Computed values

Compound & Space group & Case & Theory & Remark & Surface formation energy [J m⁻²] \\
\hline
CuAlSTe & Cc & (010) surface, 15.9 Å film & DFT (r2SCAN) & - & 0.43 \\
tetragonal Ru2ZnO6 (101) surface & P4_2/mnm, no. 136 & 8.1 Å film & TM & doubtful: it includes the strain energy of another functional's geometry & 1.44 \\
cubic HfRhCuZn (110) surface & F-43m, no. 216 & 8.7 Å film & DFT (PBEsol) & - & 1.71 \\
trigonal HgZn2S2Se (11-20) surface & P3m1, no. 156 & 4.0 Å film & DFT (r2SCAN) & - & 0.29 \\
tetragonal FeCo2Pt3Ni2 (110) surface & P4mm, no. 99 & 3.8 Å film & DFT (r2SCAN) & - & 2.15 \\
MgBe2P2 & P-3m1 & (11-20) surface, 9.1 Å film & DFT (PBEsol) & - & 1.02 \\
vacancy-ordered double perovskite cesium hexabromotellurate(IV) & - & (111) facet, 18.8 Å film & SevenNet-0 (machine-learned potential) & - & 0.03 \\
Cr2HfVN4 & R3m & (11-20) surface, 4.5 Å film & DFT (PBEsol) & - & 2.39 \\
orthorhombic Cd2HgS3 (010) surface & Cmc2_1, no. 36 & 7.2 Å film & DFT (r2SCAN) & - & 0.32 \\
La2OS2 & Cmc21 & (010) surface, 15.3 Å film & DFT (r2SCAN) & - & 0.87 \\
monoclinic CaMg5Se6 (010) surface & C2/m, no. 12 & 17.6 Å film & N12 & doubtful: it includes the strain energy of another functional's geometry & 0.80 \\
rhombohedral CoNi2Cu (11-20) surface & R-3m, no. 166 & 7.4 Å film & hybrid DFT (HSE06) & doubtful: it includes the strain energy of another functional's geometry & 1.35 \\
orthorhombic MgYAl4 (100) surface & Immm, no. 71 & 8.9 Å film & r2SCAN+rVV10 & - & 1.29 \\
monoclinic LaSeO3F (010) surface & P2_1/m, no. 11 & 14.7 Å film & SevenNet-0 (machine-learned potential) & doubtful: the cells may differ in a second way, such as a distortion that only some of them made, so their differences needn't come from the stated change & 0.34 \\
monoclinic IrCu (100) surface & C2/m, no. 12 & 4.3 Å film & PET-OMAD-S (machine-learned potential) & - & 1.93 \\
tetragonal Ca5Ag4Zn (110) surface & P4/mmm, no. 123 & 10.3 Å film & DFT (PBEsol) & - & 0.70 \\
orthorhombic YSc2InN4 (110) surface & Imma, no. 74 & 11.5 Å film & DFT (PBEsol) & - & 1.09 \\
cubic CaLaPdAu (110) surface & F-43m, no. 216 & 10.2 Å film & rMS-RPBEl & doubtful: it includes the strain energy of another functional's geometry & 0.69 \\
tetragonal Cu5Al4 (110) surface & I4/mmm, no. 139 & 5.6 Å film & r2SCAN+rVV10 & - & 1.67 \\
rhombohedral IrRh2Pt (11-20) surface & R-3m, no. 166 & 8.1 Å film & hybrid DFT (HSE06) & doubtful: it includes the strain energy of another functional's geometry & 2.63 \\
rhombohedral MgYPd4Sn2 (10-10) surface & R-3m, no. 166 & 5.3 Å film & MACE-MPA-0 (machine-learned potential) & - & 0.96 \\
InNiBi & F-43m & (110) surface, 4.5 Å film & DFT (PBEsol) & - & 0.69 \\
hexagonal BaCa3Pd (10-10) surface & P6_3/mmc, no. 194 & 14.1 Å film & DFT (r2SCAN) & - & 0.39 \\
monoclinic Zr4BTe4 (010) surface & C2/m, no. 12 & 3.7 Å film & DFT (PBEsol) & - & 1.05 \\
tetragonal VMo (001) surface & P4/nmm, no. 129 & 12.2 Å film & DFT (PBEsol) & doubtful: the cells may differ in a second way, such as a distortion that only some of them made, so their differences needn't come from the stated change & 3.66 \\
monoclinic Sr2ZnNBi (010) surface & P2_1/m, no. 11 & 4.2 Å film & HISS & doubtful: it includes the strain energy of another functional's geometry & 0.60 \\
Fe8Si & I4/mmm & (100) surface, 10.9 Å film & DFT (r2SCAN) & doubtful: it includes the strain energy of another functional's geometry & 1.69 \\
ThCu2P2 & P-3m1 & (11-20) surface, 4.0 Å film & DFT (PBEsol) & - & 1.12 \\
cubic Zr2TiAl (110) surface & Fm-3m, no. 225 & 4.8 Å film & HSEsol & doubtful: it includes the strain energy of another functional's geometry & 1.89 \\
orthorhombic RbSrCl3 (100) surface & Pnma, no. 62 & 7.9 Å film & DFT (PBEsol) & - & 0.26 \\
LaTiGe & P4/nmm & (100) surface, 4.1 Å film & PBEsol+SOC & - & 1.33 \\
Y4Ir2Pd & R-3m & (10-11) surface, 8.2 Å film & rVV10 & doubtful: it includes the strain energy of another functional's geometry & 1.46 \\